ionizing collision of an electron with a free GeHF₃ molecule producing GeF₃ + H⁺ + 2e
functional: B2GP-PLYP-D3(BJ)//ωB97X-D3(BJ)
remark: not checked against measurements
thermochemical threshold energy at 0 K: 17.16 eV

amorphous InGaZnO₄ generated with a cooling rate of 3 K/ps, Zn atom (with a share of the trapped electrons; neighbours O at 1.95, 1.96 and 2.10 Å; nearest metal In at 2.49 Å; 3.08 Å from the defect) at interstitial H (charge -1; as a hydroxyl; nearest metals Ga at 2.3 Å, Zn at 2.5 Å, Zn at 2.6 Å, In at 3.0 Å and Zn at 3.1 Å)
functional: r2SCAN meta-GGA
remark: a learned potential made the glass; it may ionize in a larger cell; metals trap two of the electrons, and in HSE06 such forms are almost never as stable as charge +1
gain of s electrons in the atom's sphere (relative to the same atom without the defect): 0.06

B4 zinc monoxide, interstitial magnesium atom (Mgᵢ), in the lowest form on its migration path
functional: r2SCAN meta-GGA
remark: a rival form or path lies close; not checked against measurements
relaxation volume (charge +2, Fermi level at the valence band top): 12.0 Å³
relaxation volume (charge +2, Fermi level at the conduction band bottom): 15.3 Å³

clean (0001) facet of Ru, tricarbonyl(cycloheptatriene)molybdenum adsorbed, 1.01 nm² cell
functional: optB88-vdW//r2SCAN+rVV10
remark: not checked against measurements; the adsorbed molecule has a nearly broken bond
molecular adsorption energy (negative if bound): -4.13 eV

polar o-phase (Pca21) HfO₂ (110) film with 8 layers of metal ions and vacuum on both sides, polar axis c, with 3 × (O replaced by NH) on each face per 36 Å² cell
functional: one-shot HSE06 on r2SCAN+rVV10 orbitals and geometries
remark: not checked against measurements; sensitive to the arrangement of H; the k-mesh can miss a band edge
electron affinity (from the bulk band edge, mean of both faces): 0.64 eV

α-cristobalite SiO2(101) with 2.4 OSiMe3 and 2.4 OH per nm², etch step (*O)Si(CH3)3 + FNO(g) → (*O)SiF(CH3)2 + CH3(NO)(g) (FNO replacing CH3), 1.63 nm² cell
functional: rev-vdW-DF2//r2SCAN+rVV10
remark: not checked against measurements; a better way to the gas may need less; a structure isn't fully relaxed
desorption energy of the gaseous product: 0.33 eV

V_O filled by two H in amorphous In-Ga-Zn-O, In:Ga:Zn = 4:2:3, mean over sites
functional: HISS
remark: a learned potential made the glass; not checked against measurements; in r2SCAN it would probably ionise first at some sites
lowest single-hop barrier (charge 0, H moves among the metals): 0.74 eV

4H-carborundum, interstitial silicon (Siᵢ), 4H polytype, charge -2, on the Si site with 4 C at 1.88 to 1.89 Å
functional: r2SCAN meta-GGA
remark: such values missed their lab check; the frozen core may make Si's shifts 10 to 20% too large
initial-state Si 2p binding-energy shift from the perfect crystal (one atom 1.0 Å from the defect's centre, the lower in value of 2 sorts there): -2.75 eV
initial-state Si 2p binding-energy shift from the perfect crystal (one atom 1.0 Å from the defect's centre, the higher in value of 2 sorts there): -2.64 eV
initial-state Si 2p binding-energy shift from the perfect crystal (mean over 2 atoms 2.7 Å from the defect's centre): -0.69 eV
initial-state Si 2p binding-energy shift from the perfect crystal (mean over 2 atoms 3.1 Å from the defect's centre): -0.79 eV
initial-state Si 2p binding-energy shift from the perfect crystal (one atom 3.2 Å from the defect's centre, the lower in value of 2 sorts there): -0.88 eV
initial-state Si 2p binding-energy shift from the perfect crystal (mean over 2 atoms 3.2 Å from the defect's centre, the higher in value of 2 sorts there): -0.65 eV

organosilicate glass (SiCOH) with 25% of its bridges as Si-CH₂-Si (Si₃₂C₁₆O₄₈H₃₂ model), reaction Si-C + NH3 → Si-NH2 + H-C of one molecule with one Si-C bond, at one 1.84 Å bond picked for a low product, with the attacked Si bonded to 3 O and 1 C, and the leaving C to 2 H and 2 Si at angles of 106°, 111° and 117° to the bond
functional: r2SCAN on r2SCAN+rVV10 geometries
remark: not checked against measurements; the glass is a bond-switching model
energy of the molecule beside the bond before it reacts (relative to the free gas and the empty glass): -0.26 eV

tungsten mononitride (Pm-3m, No. 221), F trapped at a vacancy of N, F next to 4 W and 8 N, including the vacancy's formation, F taken from F2 gas, removed N referred to the pure element
functional: PBEsol on rescaled r2SCAN geometries
remark: not checked against measurements
solution energy (without zero-point energy): -0.92 eV
solution energy (with zero-point energy from r2SCAN): -0.89 eV

ZnF adsorbed on the Mo(110) surface
functional: r2SCAN+rVV10//rev-vdW-DF2
remark: the same calculation in rev-vdW-DF2 missed its lab check; some starts fell apart, so it may be short-lived
formation energy (against Zn(s), HF(g) and H2(g)): -1.32 eV

ZrCl₄ at bare θ-TaN(0001) with Ta termination, coverage 1.12 per nm², intact
functional: rev-vdW-DF2
remark: partly dissociated, with a bond stretched by over 18%; the surface is metastable, as it has a lower form; at best metastable, as a reacted form is lower in r2SCAN+rVV10
shortest bond from adsorbate Zr to surface Ta: 2.74 Å

gas-phase reaction GaCl3(OMe2) → GaCl3 + Me2O
functional: a collision-limit estimate on CCSD(T)//PBE0-D3(BJ)
remark: not checked against measurements
log10 of an upper bound on the high-pressure rate constant in s⁻¹ (200 °C): 6.1
log10 of an upper bound on the high-pressure rate constant in s⁻¹ (300 °C): 8.1
log10 of an upper bound on the high-pressure rate constant in s⁻¹ (400 °C): 9.5

amorphous Si2N2O, reaction Si-O + NH3 → Si-NH2 + H-O of one molecule with one Si-O bond, at one 1.61 Å bond picked as typical, with the attacked Si bonded to 1 O and 3 N, and the leaving O to 2 Si at an angle of 163° to the bond
functional: rev-vdW-DF2 on r2SCAN+rVV10 geometries
remark: the same calculation in r2SCAN+rVV10 missed its lab check on reaction energies; a learned potential made the glass; other bonds change too
reaction energy (from the free gas and the empty glass, negative if favourable): 1.04 eV

SrPdGe₃ (I4mm, No. 107), r2SCAN structure
functional: r2SCAN + Boltzmann transport with a constant mean free path
remark: not checked against measurements
transverse orbital magnetoresistance Δρ/ρ (averaged over three axes, with field times mean free path at 100 T nm): 1.6 %
transverse orbital magnetoresistance Δρ/ρ (averaged over three axes, with field times mean free path at 1000 T nm): 45 %
longitudinal orbital magnetoresistance Δρ/ρ (averaged over three axes, with field times mean free path at 100 T nm): 0.69 %
longitudinal orbital magnetoresistance Δρ/ρ (averaged over three axes, with field times mean free path at 1000 T nm): 14 %

a-In–Ga–Zn–O with cation ratio In:Ga:Zn = 5:1:3, O atom (bonded to 3 In and 1 Zn; 2.77 Å from the defect) at an O vacancy holding one H (charge +1; as H on metal; the missing O was bonded to 3 In and 1 Zn; nearest metals In at 2.0 Å, In at 2.2 Å, Zn at 2.2 Å, In at 2.7 Å and In at 3.5 Å)
functional: r2SCAN meta-GGA
remark: such values missed their lab check; a learned potential made the glass
quadrupole coupling C_Q of ¹⁷O: -2.91 MHz
field-gradient asymmetry η: 0.84